Computed values

compound & symmetry & system & functional & upper cut-off frequency enclosing 50% of the integrated spectral thermal conductivity κ(ω) for 100 nm grains [cm-1] & upper cut-off frequency enclosing 90% of the integrated spectral thermal conductivity κ(ω) for 100 nm grains [cm-1] \\
\hline
Nd3BeCrS7 & P63 & at 600 K & r2SCAN & 46 & 173 \\